{"formula": "tetragonal Ca₂MgNBi", "sg": "P4/mmm, tetragonal", "xc": "GGA-PBEsol", "B0 [GPa]": 64}
{"formula": "Ti6C", "sg": "P-31m", "case": "on the lattice of Ti6N", "xc": "PET-OMAD-S (machine-learned potential)", "lowest Γ-point phonon frequency excluding acoustic modes (imaginary reported as negative) [1/cm]": 154.0}